DFT results

| Formula | Space group | Case | Method | Result | experiment |
|---|---|---|---|---|---|
| CsBiMoSe<sub>5</sub> | P1 | - | r2SCAN meta-GGA | density 5.34 g cm⁻³; decomposition energy (negative if stable) 49 meV/atom; E<sub>coh</sub> 3.35 eV per atom | - |
| MnRu<sub>2</sub>Se<sub>5</sub> | C2/m | - | r²SCAN+rVV10 | E<sub>f</sub> -0.4 eV per atom | - |
| Al2Sn2O5 | Ccc2 | - | r²SCAN+rVV10 | calculated smallest direct band-gap energy E<sub>g</sub>,dir 2.75 eV | - |
| BiSbCl<sub>8</sub> | P-1 | - | rev-vdW-DF2 | mean atomic volume 32 Å³/atom | - |
| Ca<sub>2</sub>Cu<sub>3</sub>O<sub>5</sub> | Cmmm | - | r²SCAN+U | E<sub>f</sub> -1.8 eV per atom | - |
| Bi<sub>2</sub>Po<sub>2</sub>Te | R3m | - | r²SCAN+rVV10 | E<sub>f</sub> -0.2 eV per atom | - |
| TaN | P-6 | - | r2SCAN meta-GGA | net magnetic moment μ 0.0 μ_B/atom | - |
| LuAg<sub>3</sub>Br<sub>6</sub> | P2<sub>1</sub>/c | - | r²SCAN+rVV10 | E<sub>f</sub> -1.1 eV per atom | - |
| AcSbS3 | P21 | no spin | r²SCAN+rVV10 | density 5.71 g cm⁻³; E<sub>coh</sub> 4.63 eV per atom | - |
| CdZnSnBiSbTe | P3m1 | - | r²SCAN+rVV10 | calculated band gap 0.0 eV | - |
| CoZrRuO<sub>6</sub> | P-31c | - | r²SCAN+U | E<sub>f</sub> -2.0 eV per atom | - |
| ScAlCO | P6<sub>3</sub>mc | - | r2SCAN meta-GGA | modulus of elasticity in shear 128 GPa; elastic modulus 312 GPa | - |
| V8WGe | R-3m | (0001) surface | r2SCAN meta-GGA | E<sub>surf</sub> 2.2 J/m² | - |
| Sr4GaTi2RuO12 | C2/m | - | r²SCAN+U | maximum atomic magnetic moment μ<sub>max</sub> 1.50 μB; magnetic polarization J 0.00 T; E(lowest non-FM order) − E(FM) -44.1 meV per magnetic atom | - |
| BiV2O6 | P21/m | - | r2SCAN meta-GGA | net magnetic moment μ 0.1 μ_B/atom | - |
| BeP2N4 | I-42d | - | HSE06 hybrid DFT | net magnetic moment μ 0.0 μ_B/atom | - |
| calcium carbonate (CaCO<sub>3</sub>) | R3m | - | r2SCAN meta-GGA | E<sub>f</sub> -2.4 eV per atom | CaCO3 (phase not stated): formation enthalpy -1207.1 kJ/mol (298 K, polymorph not named, listed separately from calcite) |
| Ta<sub>2</sub>NbCo<sub>9</sub> | P-3m1 | - | r2SCAN meta-GGA | modulus of elasticity in shear 90 GPa; elastic modulus 242 GPa | - |
| GaRuO4 | I-4m2 | - | r2SCAN meta-GGA | maximum atomic magnetic moment μ<sub>max</sub> 1.38 μB; magnetic polarization J 0.00 T; E(lowest non-FM order) − E(FM) -77 meV per magnetic atom | - |
| Mn<sub>4</sub>VO<sub>10</sub> | P4<sub>2</sub>/mnm | - | r²SCAN+U | density 5.08 g cm⁻³; decomposition energy (negative if stable) 11 meV/atom | - |
| Au<sub>7</sub>Sn<sub>2</sub>C | P4<sub>2</sub>/mmc | - | r2SCAN meta-GGA | E<sub>f</sub> 0.2 eV per atom | - |
| Li<sub>4</sub>SnTe<sub>4</sub> | Cmcm | - | HSEsol | calculated smallest direct band-gap energy E<sub>g</sub>,dir 1.75 eV; density 4.21 g cm⁻³; decomposition energy (negative if stable) 42 meV/atom | - |
| SrCd2O3 | Immm | - | r2SCAN meta-GGA | net magnetic moment μ 0.0 μ_B/atom | - |
| K2La4Al3Ta2WO18 | P-3 | - | HSE06 hybrid DFT | calculated band gap 1.4 eV | - |